Computed values

tetragonal La₂PdO₂ (100) (I4/mmm, #139) (film 7.9 angstroms in thickness) was studied in vdW-DF2, where its electron affinity equals 2.76 eV. The (001) surface of CoNi5 (P2/m) (6.0 Å film) was studied in vdW-DF-cx, where its work function equals 4.98 eV. A neutral In vacancy in Sc6In2N (Fm-3m) (36-atom cell, from the pure elements) was studied in r2SCAN, where its defect formation energy equals 4.01 eV. Within optB88-vdW, orthorhombic SrMgPd (100) (Pnma, #62) (film 11.3 angstroms in thickness) is found to have a work function of 3.89 eV. Within PBEsol, a Sb-on-Ge substitution (SbGe) in C38-type manganese aluminum germanide (site fraction 1/8) is found to have a density of states within about 0.4 eV of the Fermi level of 0.576 states/eV per atom, a spin polarisation near the Fermi level of -43.47 %, a net spin moment of the cell of 13.12 μB and a largest spin moment on one atom of 1.844 μB. GaAl7Sb2As6 (Pmm2) was studied in SevenNet-l3i5 (machine-learned potential), where its energy of formation equals -0.37 eV per atom. Within HSE06, the (101) surface of Y5PtAu4 (P4/mmm) (10.4 Å film) (remark: doubtful: it includes the strain energy of another functional's geometry) is found to have a surface energy of 1.27 J/m². Within r2SCAN, tetragonal TaPd₂Zn (110) (P4/mmm, #123) (film 8.0 angstroms in thickness) is found to have a density of states within about 0.2 eV of the Fermi level of 0.624 states/eV per atom. Within WC, the (001) surface of BeP2 (C2/c) (11.2 Å film) is found to have an ionization potential of 4.42 eV. Within PBEsol, a neutral missing Ga atom (VGa) (10-fold site) in rhombohedral BaIr₂PdGa₄ (R3̄m, #166) (vs. pure elements, 32 atoms/cell) is found to have a defect formation energy of 1.56 eV. Within MACE-MPA-0 (machine-learned potential), a B-on-N substitution (BN) (next to 6 W) in hexagonal W₂MoN₃ (P6̄m2, #187) (site fraction 1/12) is found to have a substitution energy of 0.85 eV. Within PBEsol, a neutral Sc-on-Mo antisite (ScMo) in rhombohedral ScMo₂Fe₉ (R3̄m, #166) (vs. pure elements, 36 atoms/cell) is found to have a defect formation energy of -0.63 eV. Within r2SCAN, Ca6PtO8 (Fm-3m) is found to have a calculated widest gap near the Fermi level of 2.201 eV and a calculated gap between filled and empty levels of 2.201 eV. An In-on-Al substitution (InAl) (site 3 of 5) in tetragonal titanium trialuminide (I4/mmm, #139) (8.33% In-doped) was studied in rSCAN, where its density of states within about 0.4 eV of the Fermi level equals 0.369 states/eV per atom. Within PET-OMAD-S (machine-learned potential), Ca3Pd2Sn3 (C2/m) is found to have a bulk modulus of 51 GPa. cubic Pd₂AuZn (110) (Fm3̄m, #225) (film 11.0 angstroms in thickness) was studied in HSE03 (remark: doubtful: it includes the strain energy of another functional's geometry), where its surface energy equals 1.13 J/m².